Calculated properties

BaCa2LaNi (P4/mmm), neutral La-on-Ba antisite, 30-atom cell, from the pure elements
functional: PET-OMAD-S (machine-learned potential)
formation energy: 0.28 eV

CaMgCu (P21/c)
functional: r2SCAN+SOC
density of states within about 0.4 eV of the Fermi level: 0.533 states/eV per atom

rhombohedral Sc4PtCu2Al (R-3m), (11-20) face, film thickness 11.5 Å
functional: hybrid DFT (HSE06)
remark: doubtful: it includes the strain energy of another functional's geometry
surface energy: 1.39 J/m2

monoclinic Mo2Si3C5 (Cm)
functional: r2SCAN+SOC
density of states within about 0.4 eV of the Fermi level: 0.301 states/eV per atom

rhombohedral Ba2LaTaO6 (R-3), Na substituting for Ta, on 1 of 4 sublattice sites
functional: r2SCAN+rVV10
remark: doubtful
net spin moment of the cell: 2 μB

orthorhombic TiSbTe (Immm)
functional: PET-MAD-S 1.6 (machine-learned potential)
shear modulus (Hill average): 40.73 GPa
Young's modulus (Hill average): 103.0 GPa
Poisson's ratio (Hill average): 0.264
longitudinal speed of sound in a polycrystal: 4.264 km/s
transverse speed of sound in a polycrystal: 2.414 km/s
elastic Debye temperature: 278.9 K

orthorhombic Ti3VSi2Ge2 (Pmmm), neutral antisite vanadium on the Ti sublattice (site 2 of 3), pure-element reservoirs, 32-atom supercell
functional: DFT (PBEsol)
formation energy: 0.64 eV

orthorhombic ZrCoSi3 (Cmmm), (100) face, film thickness 3.8 Å
functional: DFT (r2SCAN)
density of states within about 0.2 eV of the Fermi level: 0.460 states/eV per atom
spin polarisation near the Fermi level: -32.51 %
largest spin moment on one atom: 1.640 μB

tetragonal Gd2O2Te (I4/mmm), (101) face, film thickness 3.7 Å
functional: EV93
net magnetic moment: 2.80 μB/atom

tetragonal Fe5Co3Pd2 (P4/mmm), (110) face, film thickness 7.7 Å
functional: DFT (PBEsol)
surface energy: 2.42 J/m2

monoclinic Zr5NbC6 (C2/m), (010) face, film thickness 4.9 Å
functional: PET-OMat-S (machine-learned potential)
surface energy: 3.05 J/m2

tetragonal Sr2Ti2O5 (P4/mmm), neutral Sr vacancy defect (8-fold site), 36 atoms/cell
functional: BEEF-vdW
density of states within about 0.4 eV of the Fermi level: 0.378 states/eV per atom

trigonal ordered Hf0.8Zr0.2S1.8Te0.2 (P3m1), neutral Hf vacancy defect (site 1 of 4), 45 atoms/cell
functional: rVV10
density of states within about 0.4 eV of the Fermi level: 0.076 states/eV per atom

TiRh2Co (C2/m)
functional: DFT (r2SCAN)
remark: doubtful
bulk modulus: 218 GPa

Ta3In2Se6 (R32), (10-11) surface, 10.1 Å film
functional: DFT (r2SCAN)
density of states within about 0.2 eV of the Fermi level: 0.368 states/eV per atom

orthorhombic Sr2OTe (Cmcm), (010) face, film thickness 14.6 Å
functional: HISS
remark: doubtful: it includes the strain energy of another functional's geometry
surface energy: 0.52 J/m2